DFT results

[transition-state theory on rev-vdW-DF2//r2SCAN+rVV10] bare TiN(100), reaction [C6H6N]* + GaMe3 → Me* + [C6H6N]GaMe2 (GaMe3 = trimethylgallium) at a full inhibitor layer of aniline (bound by aniline → C6H6N* + ½ H2; 4.5 per nm²), 1.78 nm² cell, gas at 10 Pa (remark: not checked against measurements; a higher saddle may lie on the way; from a constrained structure, not a true saddle; with estimated vibrations): log10 of the rate constant of the reaction from the adsorbed state in s⁻¹ (250 °C) = -13.9
[HSE06-D3(BJ)//r2SCAN+rVV10] amorphous SiO2 with 4.1 OH per nm², (ethylcyclopentadienyl)(pyrrolyl)ruthenium adsorbed on a full inhibitor layer of (dimethylamino)trimethylsilane (bound by SiMe3(NMe2) + H* → SiC3H9* + C2H7N; 2.8 per nm²), 1.45 nm² cell (remark: not checked against measurements; one patch of a glass that a learned potential made; the slab has a lower form): molecular adsorption energy (negative if bound) = -0.68 eV